We ran r²SCAN on interstitial C in 4H-SiC [P63mc] (4H polytype, charge -2, on the C site with 4 Si at 1.89 Å) and found that its Q_C (Bader, single atom at r = 0.0 Å from the defect centre) is -1.92 e, its Q_C (Bader, single atom at r = 1.5 Å from the defect centre) is -2.10 e, its Q_Si (Bader, single atom at r = 1.7 Å from the defect centre) is 2.74 e, its Q_Si (Bader, single atom at r = 1.9 Å from the defect centre) is 2.69 e, its Q_Si (Bader, single atom at r = 2.0 Å from the defect centre) is 2.79 e and its Q_Si (Bader, single atom at r = 2.2 Å from the defect centre) is 2.77 e.

When the reaction [C4H9O3P]H* + Ru(EtCp)2 → [C4H9O3P]Ru(EtCp)* + EtCpH (Ru(EtCp)2 = bis(ethylcyclopentadienyl)ruthenium) at a full inhibitor layer of butylphosphonic acid (bound by BuPO3H2 + OH* → PC4H10O3* + H2O; 5.6 per nm²) on Cu2O(100) slab with 5.6 bridge-bonded OH per nm² (native Cu oxide model) (1.43 nm² surface unit cell) is calculated with optB88-vdW//r²SCAN+rVV10 (remark: not checked against measurements; a surface atom is drawn up, over an unknown barrier; crowded by its periodic images; from a constrained structure, not a true saddle), the transition-state energy relative to the adsorbed state is 8.45 eV.

We ran LAK + Boltzmann transport with a constant mean free path on D019 MoRh3 [P63/mmc] (structure optimized with r2SCAN) (remark: not checked against measurements) and found that its [ρ(B) − ρ(0)]/ρ(0) (orbital, B ⊥ J, mean of three axes, Bλ = 100 T nm) is 1.2 %, its [ρ(B) − ρ(0)]/ρ(0) (orbital, B ⊥ J, mean of three axes, Bλ = 1000 T nm) is 37 %, its relative resistivity change from orbital motion in a longitudinal magnetic field, averaged over three axes at Bℓ = 100 T nm is 0.39 % and its relative resistivity change from orbital motion in a longitudinal magnetic field, averaged over three axes at Bℓ = 1000 T nm is 7.0 %.

When a van der Waals stack of 5 WS2 monolayers arranged as AbA CaC AbA CaC AbA (registry given bottom first, anions in caps) is calculated with r²SCAN+rVV10 (remark: not checked against measurements), the EC − E_vac,top at 0.53 of the Γ→K path is -4.086 eV, the layer-projected weight of the conduction band minimum (CBM) on layer 1 from the bottom is 8 %, the layer-projected weight of the conduction band minimum (CBM) on layer 2 from the bottom is 28 %, the layer-projected weight of the conduction band minimum (CBM) on layer 3 from the bottom is 28 %, the layer-projected weight of the conduction band minimum (CBM) on layer 4 from the bottom is 28 % and the layer-projected weight of the conduction band minimum (CBM) on layer 5 from the bottom is 8 %.

We ran TASK on near-interfacial V_O defect with one H atom added, a-Al2O3 on a-InGa3Zn2O8 (d_int = 1.2 Å (in a-Al2O3, from interface #1)) (remark: one site in one model; the passivant doesn't stay bonded at the defect; includes a wider rearrangement of the stack; its depth differs with its charge; the same calculation in HSE06 missed its lab check) and found that its (+3/+1) charge transition level above the a-InGa3Zn2O8 VBM is 1.73 eV.

We ran r²SCAN-D4/SMD//B3LYP-D4 on the aqueous cleavage of the Si-F bond of Si(OSiH3)3-F (a cluster model of fluorinated SiO2) by water (helped by F⁻) (3 additional explicit water molecules, 1 M etchant, associative mechanism) (remark: this method missed its lab check) and found that its effective activation Gibbs energy at 25 °C (maximum rise above the lowest preceding minimum, reactants and off-path minima included) is 52.2 kJ mol⁻¹ and its common logarithm of the transition-state theory (TST) rate per bond per second in 1 molar etchant at 25 °C is 3.7.

When the band of the antisymmetric C-H stretch of CH3 bonded to Si (6 modes per cell) at the reacting site after the step O-H* + SiMe3(NMe2) → O-SiMe3* + HNMe2 on hydroxylated m-HfO2(001) with 7.6 bridging OH/nm² (1.1 nm² supercell) is calculated with r²SCAN+rVV10 (remark: the product may have lower forms), the avg. bond length (stretching bonds) is 1.095 Å and the k∥ (Cartesian, interatomic, along the bond) is 29.9 eV/Å².

We ran PBEsol on HSE06 geometries on C_O in monoclinic gallium oxide (charge +1, spin 1/2, on the O site with 3 Ga at a mean 1.87 Å, about Cs symmetry, nucleus: Ga with 5 O at 1.91 to 2.10 Å and 1 C at 2.27 Å, 2.27 Å from the atom with the most spin) (remark: this charge is never the stable one; the sign means little, as η is near 1) and found that its ⁶⁹Ga nuclear quadrupole coupling eQV_zz/h is 10.4 MHz.